Task: estimate the r2SCAN result for N on O's site near the interface of SiO2 on Si(001) (0.3 Å into the Si from interface 2, at a site bonded to 2 Si) (remark: one site in one model; one charge is only metastable; includes a wider rearrangement of the stack; its depth differs with its charge; the same calculation in HSE06 missed its lab check).
Answer: transition level above valence band of Si (+1/0) -0.31 eV